DFT results

rev-vdW-DF2 gives the reaction SiBrCl* → SiBr* + Cl* on Si-terminated HfSi(210) (axes b < c < a) (remark: not checked against measurements) an energy of reaction with all species adsorbed separately of -0.27 eV.

optB88-vdW//rev-vdW-DF2 gives Mo(CH3)_ads → Mo_ads + CH3_ads on molybdenum (321) (remark: this method puts whole depositions too far uphill) an energy of reaction with all species adsorbed separately of -0.19 eV.

optB88-vdW//r²SCAN+rVV10 gives the reaction O-H* + HfCp(NMe2)3 → O-Hf(NMe2)3* + CpH (HfCp(NMe2)3 = (cyclopentadienyl)tris(dimethylamido)hafnium) on SiOCH model surface of methylated a-SiO2 (2.8 Si-CH3/nm², 1.4 OH/nm²) (1.45 nm² cell) (remark: not checked against measurements; one patch of a glass that a learned potential made; the slab may have a lower form) an E(separated products) − E(separated reactants) of -1.06 eV.

optB88-vdW//rev-vdW-DF2 gives the reaction SiH2I* → SiHI* + H* on Si-terminated MnP-type RhSi(011) (axes b < a < c) (remark: not checked against measurements) an energy of reaction with all species adsorbed separately of -0.11 eV.

HSE06-D3(BJ)//r²SCAN+rVV10 with a CCSD(T) cluster correction gives the etch step (*Si)2(*SiH)SiH + F(g) → (*Si)2(*SiH)Si• + HF(g) (F• taking H) on Si(100)-(2×1) surface with every surface dimer terminated by one H per atom (1.18 nm² cell) (remark: not checked against measurements) an energy of reaction between the separated reactants and the separated products of -2.47 eV, an energy of reaction from the isolated reactants to the adsorbed products, without desorption of -2.56 eV and a ΔE_des of the gaseous product of 0.09 eV.

RPBE//r²SCAN+rVV10 predicts that the reaction BH3(g) → BH2* + H* (dissociative adsorption) at the two atoms of one dimer (bare Ge and bare Ge) on adsorbate-free Ge(001)-(2×1) strained biaxially by −3.0% in the surface plane (2.41 nm² cell) (remark: not checked against measurements; other bonds change too) has an overall reaction energy, from the separated reactants to the product of -0.79 eV.

r²SCAN+rVV10//rev-vdW-DF2 predicts that the surface reaction CH3CN_ads → CH3C_ads + N_ads on NiAl(110), Al/Ni termination (remark: not checked against measurements) has an energy of reaction with all species adsorbed separately of 0.23 eV.

RPBE//r²SCAN+rVV10 predicts that the etch step *OH + *OH → *O + H2O(g) (H2O forming from OH and a neighbouring OH; once the site has reacted with 2 HBr) on pristine monoclinic ZrO2(-111) (1.33 nm² cell) (remark: not checked against measurements; the initial surface may have a lower form) has a net reaction energy after product desorption of 1.85 eV and a reaction energy excluding product desorption of 0.82 eV.

rev-vdW-DF2//r²SCAN+rVV10 predicts that the reaction C2H5O* + H2O → EtOH + OH* at a full inhibitor layer of ethanol (bound by EtOH → C2H5O* + ½ H2; 5.7 per nm²) on clean (0001) surface of ruthenium (1.57 nm² cell) (remark: r2SCAN+rVV10 missed its lab check on layers' densities and losses) has an energy change of reaction from isolated reactants to adsorbed products of -0.30 eV, an E(separated products) − E(separated reactants) of 0.35 eV and an energy required to desorb the gaseous product of 0.65 eV.

RPBE//rev-vdW-DF2 gives the decomposition of surface-bound CH3C(CH2)NC(CH3)NC(CH2)CH2 to surface-bound CH3C(CH)NC(CH3)NC(CH2)CH2 and hydrogen adatom on Cu(111) (remark: not checked against measurements) an energy of reaction with all species adsorbed separately of 0.38 eV.

optB88-vdW//rev-vdW-DF2 gives the decomposition of surface-bound CH3N(CH3)CH2CN(CH3)CH3 to surface-bound CH3N(CH2)CH2CN(CH3)CH3 and hydrogen adatom on Co(0001) (remark: not checked against measurements) an energy of reaction with all species adsorbed separately of 0.06 eV.

optB88-vdW//rev-vdW-DF2 predicts that cyclo[C(CHCH3)CCHCHCH]* -> cyclo[C(CHCH3)CCCHCH]* + H* on Si-terminated NiSi2(111) (remark: not checked against measurements) has an energy of reaction with all species adsorbed separately of 0.39 eV.

rev-vdW-DF2 on r²SCAN+rVV10 geometries gives the reaction Ti-O + HF → Ti-F + H-O of one molecule with one Ti-O bond in vitreous TiO2 (at one 2.17 Å bond picked as typical, with the attacked Ti bonded to 6 O, and the leaving O to 3 Ti at angles of 102° and 112° to the bond) (remark: the same calculation in r2SCAN+rVV10 missed its lab check on reaction energies; a learned potential made the glass; other bonds change too; the search is unsure in glasses with a metal; the molecule splits at another bond first; the attacked bond doesn't fully break) an overall reaction energy from the free gas molecule and guest-free glass to the product (negative if downhill) of 0.37 eV.

PBE0-D3(BJ) on r²SCAN+rVV10 geometries predicts that the reaction As-Se + H2O → As-OH + H-Se of one molecule with one As-Se bond in vitreous As2Se3 (lowest found in a search over such bonds) (remark: the same calculation in r2SCAN+rVV10 missed its lab check on reaction energies; a learned potential made the glass; includes a lasting rearrangement of the glass) has an overall reaction energy from the free gas molecule and guest-free glass to the product (negative if downhill) of 0.22 eV.

optB88-vdW//rev-vdW-DF2 gives the step HI(ad) + O(ad) → OH(ad) + I(ad) on the Si termination of PtSi(011) (axis convention b < a < c) (remark: not checked against measurements; the surface itself rearranges) an energy of reaction with all species adsorbed separately of -2.26 eV.

rev-vdW-DF2 predicts that CH3NH* → CH3* + NH* on Si-terminated IrSi(011) (b < a < c) (remark: not checked against measurements) has an energy of reaction with all species adsorbed separately of 0.33 eV.

RPBE//r²SCAN+rVV10 predicts that the reaction O-H* + (O)2Hf(NMe2)2* → (O)3Hf(NMe2)* + HNMe2 (later ligand exchange; following O-H* + Hf(NMe2)4 → O-Hf(NMe2)3* + HNMe2 and then O-H* + O-Hf(NMe2)3* → (O)2Hf(NMe2)2* + HNMe2; the grafted Hf is bonded to four O of the surface) on m-HfO2(-111) surface with mixed hydroxylation, 2.3 bridging and 2.3 terminal OH per nm² (1.31 nm² cell) (remark: not checked against measurements; the initial surface has a lower form) has a ΔE_rxn (separated products, best site found) of -0.41 eV.

r²SCAN+rVV10 gives the reaction O-H* + MoOF4 → O-MoOF3* + HF on amorphous MoO3 slab with a surface OH density of 4.1 per nm², modeling the native oxide on molybdenum (1.46 nm² cell) (remark: not checked against measurements; one patch of a glass that a learned potential made; other bonds change too; the product isn't quite the equation's) an E(separated products) − E(separated reactants) of 0.19 eV.

optB88-vdW//rev-vdW-DF2 gives the reaction TaNBr3* → TaBr3* + N* on N-terminated ε-TaN(10-11) (remark: this method puts whole depositions too far uphill) an energy of reaction with all species adsorbed separately of 0.91 eV.

r²SCAN+rVV10//rev-vdW-DF2 gives the surface reaction NO_ad → N_ad + O_ad on the Ni termination of δ-Ni2Si(100) (unit cell with b < a < c) (remark: not checked against measurements) an energy of reaction with all species adsorbed separately of -1.70 eV.

r²SCAN+rVV10 predicts that the reaction Cl* + H* → HCl(g) (recombinative desorption) at the two atoms of one dimer (Si-Cl and Si-H) on otherwise clean silicon (001) surface with 2×1 periodicity and a single antimony atom immediately below the reaction site (2.36 nm² cell) (remark: not checked against measurements) has a reaction energy including product desorption of 2.96 eV.

r²SCAN+rVV10 predicts that the reaction Hf-N + HF → Hf-F + H-N of one molecule with one Hf-N bond in vitreous Hf2Si2O5N2 (mean over 3 typical bonds) (remark: this method missed its lab check on reaction energies; a learned potential made the glass; the search is unsure in glasses with a metal; many such bonds gave no path; at some sites the attacked bond doesn't fully break) has an overall reaction energy from the free gas molecule and guest-free glass to the product (negative if downhill) of -0.72 eV.

optB88-vdW//rev-vdW-DF2 gives the surface reaction HfHNCl_ads → HfNCl_ads + H_ads on HfN(100), Hf/N termination (remark: this method puts whole depositions too far uphill; the program warned about an electronic state) an energy of reaction with all species adsorbed separately of 0.62 eV.

optB88-vdW//rev-vdW-DF2 gives the reaction SiH2F* → SiH2* + F* on Si-terminated C49-TiSi2(021) (axes a < c < b) (remark: not checked against measurements) an energy of reaction with all species adsorbed separately of 0.15 eV.

RPBE//r²SCAN+rVV10 predicts that the reaction O-H* + (O)2AlMe* → (O)3Al* + CH4 (later ligand exchange; following O-H* + AlMe3 → O-AlMe2* + CH4 and then O-H* + O-AlMe2* → (O)2AlMe* + CH4; the grafted Al is bonded to one Al, two O and one OH of the surface) on hydroxylated α-Al2O3(0001), with 15.3 bridging OH per nm² (1.37 nm² cell) (remark: not checked against measurements) has a reaction energy including product desorption of 1.50 eV and a ΔE_rxn (separated products, best site found) of 1.17 eV.

r²SCAN+rVV10//rev-vdW-DF2 gives the step from cyclo[CH2CH2CHCHCH2CHCHCH]* and O* (initial state) to cyclo[CH2CHCHCHCH2CHCHCH]* and OH* (final state) on the Rh(111) facet (remark: not checked against measurements; the slab's lower magnetic state isn't used) an energy of reaction with all species adsorbed separately of -0.21 eV.

optB88-vdW//rev-vdW-DF2 gives the reaction PH2* → PH* + H* on Ir(111) (remark: not checked against measurements) an energy of reaction with all species adsorbed separately of -0.56 eV.

r²SCAN+rVV10//rev-vdW-DF2 predicts that the reaction star-C4* → CCC* + C* on Si-terminated tetragonal WSi2(112) (star-C4: three bare carbon atoms around a fourth) (remark: not checked against measurements; the surface itself rearranges) has an energy of reaction with all species adsorbed separately of -0.55 eV.

RPBE//rev-vdW-DF2 predicts that the reaction Ti(NH2)Cl2* → Ti(HCl)(NH)Cl* on N/Ti-terminated TiN(100) (remark: this method puts whole depositions too far uphill) has an energy of reaction with all species adsorbed separately of 2.25 eV.

RPBE//rev-vdW-DF2 predicts that the reaction CHCHCHC* → CHCHCC* + H* on Si-terminated CoSi2(111) (remark: not checked against measurements) has an energy of reaction with all species adsorbed separately of 0.63 eV.

RPBE//rev-vdW-DF2 gives the reaction NbCl5* + SiCl3* → NbCl4* + SiCl4* on Si-terminated NbSi2(10-12) (remark: this method puts whole depositions too far uphill) an energy of reaction with all species adsorbed separately of -0.09 eV.

optB88-vdW//rev-vdW-DF2 predicts that the reaction Pt(acac)2* → Pt(acac)* + acac* on Pt(111) (acac: acetylacetonate) (remark: this method puts whole depositions too far uphill) has an energy of reaction with all species adsorbed separately of 0.58 eV.